Calculated properties

[rev-vdW-DF2//r2SCAN+rVV10] β-Si3N4(0001) slab covered with 6.0 F/nm² and 6.0 NH/nm², etch step (*N)2(*NH)SiF + HF(g) + HF(g) → (*N)(*NH)SiF2 + *NH + HF(g) (HF breaking the Si-N back bond (to *N), with a second HF as the proton's relay), periodic slab with a lateral area of 1.50 nm² (remark: not checked against measurements): total adsorption energy of the two co-adsorbed reactants (negative for exothermic adsorption) = -0.66 eV
[RPBE//r2SCAN+rVV10] dimerized Ge(100)-(2×1) with one terminal Ge-H bond per dimer atom, etch step (*Ge)2(*GeH)Ge(OH) + H2O(g) + NH3(g) → (*Ge)(*GeH)Ge(OH)2 + *GeH + NH3(g) (H2O breaking the Ge-Ge back bond, with NH3 as the proton's relay), periodic slab with a lateral area of 1.28 nm² (remark: not checked against measurements): total adsorption energy of the two co-adsorbed reactants (negative for exothermic adsorption) = -0.27 eV, overall reaction energy (isolated reactants to isolated products) = 0.85 eV, adsorbed product complex energy with respect to the isolated reactants = 0.91 eV, E_des of the gaseous product = -0.06 eV